| crystal | space group | experiment | theory | static relative permittivity |
|---|---|---|---|---|
| KBrO$_{3}$ | R3m | static permittivity 7.3 (298 K, at 2 MHz) | r²SCAN | 6 |